When YCuZr2O6 (R-3m) is calculated with HSE06, the calculated smallest direct band-gap energy E_g,dir is 4.29 eV and the calculated energy gap including spin-orbit interaction is 4.19 eV.
When the (001) surface of Ti2ZnSb3 (P-4m2) (slab: large) is calculated with BEEF-vdW, on RPBE's structures, the BEEF-vdW hydrogen adsorption energy E_ads is 0.15 eV, the adsorption energy ΔE_ads of CH3 calculated with the BEEF-vdW functional is 0.66 eV and the difference in adsorption energies (H minus CH3) at the BEEF-vdW level is -0.51 eV.
When SrCu6In6 (Immm) is calculated with r2SCAN, the bulk modulus is 85 GPa.
When HfTiSiS2 (P4/nmm) is calculated with r2SCAN, the density is 6.39 g/cc, the formation energy with respect to competing phases is 66 meV/atom, the energy of cohesion is 5.68 eV per atom and the D(E_F) is 0.38 per eV per atom.
When K5Bi4SbSe2S8 (R-3m) is calculated with r²SCAN+rVV10, the heat of formation is -0.9 eV per atom.
We ran r2SCAN on Mg6Pd5HfBr36 (C2) and found that its modulus of elasticity in shear is 6 GPa and its modulus of elasticity in tension is 16 GPa.
When Zn3WN4 (Pbca) is calculated with r2SCAN, the bulk modulus is 159 GPa.
When In20Sn3N24 (P31m) is calculated with r2SCAN, the heat of formation is 0.0 eV per atom.